DFT results

1. Ba2Al2Se5 (P-3m1): HSE06+D3 calculated smallest direct gap 2.679 eV
2. MgHfIrRh (F-43m): TPSS calculated electronic band gap 0.00 eV
3. AgCuHgSiS4 (I-4): GGA-PBEsol cell volume per atom 20.1 Å^3/atom
4. NbPt3S8 (P-3m1), at the lattice parameters of NbSn3S8: LDA near-Fermi-level density of states (DOS, window half-width ≈ 0.4 eV) 0.316 states/eV per atom
5. 2H-niobium(IV) sulfide, shear strain of +6.75% between the [1-100] and [0001] directions: rev-vdW-DF2 minimum optical phonon frequency ω_min at the Γ point (imaginary modes negative) 24.08 cm-1
6. In4HgSeTe2 (P2/m), P = 2 GPa: PET-MAD-S 1.6 (machine-learned potential) (remark: without LO-TO splitting) maximum zone-center phonon frequency (no LO-TO splitting) 134 cm-1
7. TaMo5 (P2/m), uniaxial strain ∥ [100]: -1%: r²SCAN minimum optical phonon frequency ω_min at the Γ point (imaginary modes negative) 158.5 cm-1
8. RbSrCaO6I (R3): r²SCAN cell volume per atom 16.2 Å^3/atom